MnHfO4 (No. 13) was studied in r2SCAN+U, where its ΔE_hull equals 50 meV per atom, its ρ equals 8.03 g/cm3 and its DFT+SOC formation energy equals -2.815 eV per atom.
V4GeC2Sb (No. 187) was studied in r²SCAN, where its plasma frequency equals 3.71 eV, its √⟨v_F²⟩ equals 3.85 ×10⁵ m/s, its electrical resistivity times electron MFP equals 15.7 ×10⁻¹⁶ Ω m², its lowest plasma frequency ωp equals 3.35 eV, its largest principal plasma frequency equals 3.88 eV and its resistivity scaling figure of merit ρλ for the best axis equals 14.4 ×10⁻¹⁶ Ω m².
La2PdZn3Al4 (No. 115) was studied in r²SCAN (remark: metallic, and in good metals electrons carry most of the heat), where its B/G ratio equals 1.85, its vl equals 4.98 km s⁻¹, its shear sound velocity equals 2.79 km s⁻¹, its Debye-averaged speed of sound equals 3.11 km s⁻¹, its Debye temperature equals 341 K and its κ_min equals 0.80 W/(m K).
Within r²SCAN, Rb4B9S9 (No. 2) is found to have an occupation n_4p per Rb atom of 6.0, a Rb 4p-band center vs. VBM (occupied states) of -10.26 eV, an occupation n_2p per B atom of 2.4, an occupation n_3p per S atom of 4.5 and a S 3p-band center vs. VBM (occupied states) of -2.23 eV.
Within r²SCAN, PbAs2O6 (No. 193) is found to have a ΔE_hull of 0.0 meV per atom, a cohesive energy of 4.24 eV per atom, a ρ of 6.58 g/cm3 and a DFT+SOC formation energy of -1.351 eV per atom. As measured, PbAs2O6 (P-31m) has a density of 6.42 g/cm³ (288 K, specific gravity 15/15 C, crystalline salt).
Within r²SCAN, Na2Au3Si2 (No. 12) is found to have a formation energy of -0.29 eV per atom.
Ba7Ru4O15Cl2 (No. 166) was studied in r²SCAN, where its bulk modulus equals 69 GPa.
Within r²SCAN, MnAsSe (No. 31) is found to have a maximum spin moment within an atomic sphere of 3.86 μB and an energy of the lowest competing magnetic order relative to the lowest altermagnetic order of -157 meV per magnetic atom.